| formula | case | theory | remark | energy relative to the average of the states with one more and one fewer electron (positive means this form is never stable) [eV] |
|---|---|---|---|---|
| InGaZnO$_{4}$ with an amorphous structure | O vacancy (charge +1; the missing O was bonded to 3 In; nearest metals In at 1.9 Å, In at 2.0 Å, In at 2.2 Å, Zn at 3.1 Å and In at 3.2 Å) | HSE06 | not checked against measurements; a learned potential made the glass; it may ionize in a larger cell | 0.45 |